* Sr2Ca2As2O (space group No. 139), 1 + 1 superlattice: DFT (PBEsol) hole mass (harmonic mean over directions) 0.388 m_e
* SnGeSSe (space group Pm): MS2 hole mass (harmonic mean over directions) 0.350 m_e
* InGaAl4P2As4 (space group Pmm2), 1 + 1 superlattice: DFT (LDA) hole mass (harmonic mean over directions) 0.199 m_e
* CsCuS2 (space group No. 63): DFT (PBEsol) hole mass (harmonic mean over directions) 2.123 m_e
* ordered Ge0.5Sn0.5O2 (space group No. 11): DFT (r2SCAN) hole mass (harmonic mean over directions) 2.117 m_e
* WMoSe2S2 (space group No. 187), 2 + 2 superlattice: r2SCAN+rVV10 hole mass (harmonic mean over directions) 0.771 m_e, shear modulus (Hill average) 38.86 GPa, Young's modulus (Hill average) 94.31 GPa, elastic constant C11 219.4 GPa, elastic constant C12 52.00 GPa, elastic constant C13 10.54 GPa
* Cd2SeTe (space group P-4m2): PBE+D3(BJ) hole mass (harmonic mean over directions) 0.128 m_e
* ordered Al0.5Ga0.5As (space group No. 156), 4 + 4 superlattice: PBE+D3 hole mass (harmonic mean over directions) 0.190 m_e
* wurtzite ZnSe (space group No. 186): BLYP+D3 hole mass (harmonic mean over directions) 0.272 m_e [experimental value: ZnSe (phase not stated): hole mass 0.6 m_e (300 K, zincblende and wurtzite not distinguished)]
* WMoS2Te2 (space group No. 156): DFT (LDA) hole mass (harmonic mean over directions) 0.812 m_e
* CsSnClIBr (space group No. 47), 2 + 2 superlattice: AM05 hole mass (harmonic mean over directions) 0.402 m_e
* Mg3AsP (space group P3m1), 1 + 1 superlattice: DFT (PBEsol) hole mass (harmonic mean over directions) 0.233 m_e, shear modulus (Hill average) 26.75 GPa, Young's modulus (Hill average) 69.90 GPa, highest zone-centre vibration of the computed cell 322.5 cm⁻¹, Poisson's ratio (Hill average) 0.307, longitudinal speed of sound in a polycrystal 5.698 km/s
* LiScSeS (space group No. 156), 2 + 2 superlattice: DFT (PBE) hole mass (harmonic mean over directions) 0.689 m_e
* SnSi2GeO8 (space group No. 115), 1 + 1 superlattice: DFT (PBEsol) (remark: doubtful) hole mass (harmonic mean over directions) 2.574 m_e
* Li4TeSeO6 (space group No. 1), 1 + 1 superlattice: DFT (LDA) (remark: doubtful) hole mass (harmonic mean over directions) 2.493 m_e
* HCdOBr (space group No. 186): DFT (LDA) hole mass (harmonic mean over directions) 1.030 m_e